{"compound": "outward diffusion of N at the Al-terminated NiAl(100) surface", "system": "the most weakly bound atom of an adsorbed layer of 10.6 N atoms/nm² (7 per cell), with the others left on the surface, from its most stable site 2.15 to 4.3 Å deep to that up to 2.15 Å deep", "method": "rev-vdW-DF2", "remark": "not checked against measurements; not the effective barrier, as the route passes a lower minimum that would trap the atom", "energy of the saddle point relative to the starting site, without zero-point energy [eV]": 2.76}